First-principles data

formula	symmetry	system	theory	result
KNiPO4·H2O	Pmn21	(110) surface, ending in H over O and O	r2SCAN+U	sphere-integrated magnetic moment of the topmost nickel atoms 1.66 μ_B
Mg$_{13}$Co(100) slab	C2/m	terminated by Mg over 2 Mg	r2SCAN	sphere-integrated magnetic moment of the topmost cobalt atoms 1.71 μ_B
CaAg$_{2}$F$_{6}$(1$\bar{1}$0) slab	P$\bar{1}$	terminated by F over F, F and CaAg$_{2}$	r2SCAN+rVV10	sphere-integrated magnetic moment of the topmost silver atoms 0.56 μ_B
full-Heusler Pd$_{2}$MnGe(111) slab	-	terminated by half a layer of Ge over Pd	r2SCAN	sphere-integrated magnetic moment of the topmost manganese atoms 4.11 μ_B
Ba$_{2}$CuWO$_{6}$(112) slab	I4/mmm	terminated by half a layer of O over O and Ba$_{2}$CuWO$_{2}$	r2SCAN	sphere-integrated magnetic moment of the topmost copper atoms 0.62 μ_B
Pd3Pt2Ag	P4/mmm	(100) surface, ending in half a plane of Pt2Ag over 3 Pd	r2SCAN	sphere-integrated magnetic moment of the topmost palladium atoms 0.00 μ_B
BaMn$_{2}$Ge$_{2}$(103) slab	I4/mmm	terminated by Mn over Ge	r2SCAN	sphere-integrated magnetic moment of the topmost manganese atoms 3.99 μ_B
EuPdTl2	Cmcm	(100) surface, ending in EuPdTl2 over EuPdTl2	r2SCAN	sphere-integrated magnetic moment of the topmost europium atoms 6.92 μ_B
C$_{8}$H$_{6}$Br$_{2}$Cl$_{2}$CuN$_{4}$(001) slab	P2$_{1}$/c	terminated by H (out of NH) over C, N (out of NH), H, C, C, Cl, NBr, C, CuH$_{2}$, C, NBr, Cl, C, C, H, NH, C, C, NH and H	r2SCAN+rVV10	sphere-integrated magnetic moment of the topmost copper atoms 0.56 μ_B
Ba$_{3}$Mn$_{2}$O$_{8}$(10$\bar{1}$1) slab	R$\bar{3}$m	terminated by half a layer of Ba over Ba and O	r2SCAN+U	sphere-integrated magnetic moment of the topmost manganese atoms 1.54 μ_B
Ti$_{2}$In$_{5}$(310) slab	P4/mbm	terminated by In over Ti	r2SCAN	sphere-integrated magnetic moment of the topmost titanium atoms 1.24 μ_B
FeTaO$_{4}$(001) slab	P2/c	terminated by 2 O over FeTa	r2SCAN+U	sphere-integrated magnetic moment of the topmost iron atoms 3.88 μ_B
Fe$_{5}$Ir(110) slab	Cmmm	terminated by half a layer of Fe over Fe, Fe and Ir	r2SCAN	sphere-integrated magnetic moment of the topmost iron atoms 3.07 μ_B; sphere-integrated magnetic moment of the topmost iridium atoms 0.75 μ_B
Y$_{3}$CoSi$_{3}$(010) slab	C2/m	terminated by Y$_{3}$CoSi$_{3}$ over Y$_{3}$CoSi$_{3}$	r2SCAN	sphere-integrated magnetic moment of the topmost cobalt atoms 1.42 μ_B
LaFe$_{2}$P$_{2}$(001) slab	I4/mmm	terminated by half a layer of La over P	r2SCAN	sphere-integrated magnetic moment of the topmost iron atoms 2.35 μ_B
Lu5Ru2O12	C2/m	(001) surface, ending in half a plane of Ru over 2 O	r2SCAN	sphere-integrated magnetic moment of the topmost ruthenium atoms 0.89 μ_B
ε-Fe$_{2}$O$_{3}$(120) slab	-	terminated by O (out of Fe$_{2}$O$_{4}$) over half a layer of O, half a layer of Fe$_{2}$O$_{2}$, half a layer of Fe$_{4}$O$_{4}$, half a layer of Fe$_{2}$O$_{2}$, half a layer of O, Fe, Fe$_{2}$O$_{3}$ (out of Fe$_{2}$O$_{4}$) and O	r2SCAN+U	sphere-integrated magnetic moment of the topmost iron atoms 3.73 μ_B
LaMnSi$_{2}$(150) slab	Cmcm	terminated by Mn over Si	r2SCAN	sphere-integrated magnetic moment of the topmost manganese atoms 3.87 μ_B
Mg$_{2}$V$_{4}$O$_{9}$(10$\bar{1}$) slab	C2/c	terminated by 2 O over O	r2SCAN	sphere-integrated magnetic moment of the topmost vanadium atoms 0.89 μ_B
YFeRh$_{4}$Ga$_{2}$(001) slab	P4/mmm	terminated by half a layer of YGa over 2 Rh	r2SCAN	sphere-integrated magnetic moment of the topmost rhodium atoms 0.34 μ_B; sphere-integrated magnetic moment of the topmost iron atoms 3.40 μ_B
Na$_{3}$Mn$_{2}$SbO$_{6}$(10$\bar{1}$) slab	C2/m	terminated by O over Na$_{3}$Mn$_{2}$SbO$_{4}$	r2SCAN+U	sphere-integrated magnetic moment of the topmost manganese atoms 4.03 μ_B
GdTiO3	Pnma	(100) surface, ending in 2 O over Gd	r2SCAN	sphere-integrated magnetic moment of the topmost gadolinium atoms 6.78 μ_B; sphere-integrated magnetic moment of the topmost titanium atoms 0.47 μ_B
beta-NiC$_{2}$O$_{4}$(001) slab	-	terminated by O over O and C	r2SCAN+U	sphere-integrated magnetic moment of the topmost nickel atoms 1.69 μ_B
FeV2O4	I41/a	(101) surface, ending in half a plane of V over Fe	r2SCAN+U	sphere-integrated magnetic moment of the topmost vanadium atoms 1.99 μ_B; sphere-integrated magnetic moment of the topmost iron atoms 3.21 μ_B